Calculated properties

1. Cs2HgF4 (I4/mmm): r²SCAN+rVV10 compression modulus 39 GPa
2. LiAlGeO4 (Imma): r²SCAN compression modulus 164 GPa
3. rhombohedral Co2 Np1 (R3m, rhombohedral): r²SCAN compression modulus 110 GPa
4. monoclinic Cs1 F2 Tl1 (C2/c, monoclinic): r²SCAN+rVV10 compression modulus 24 GPa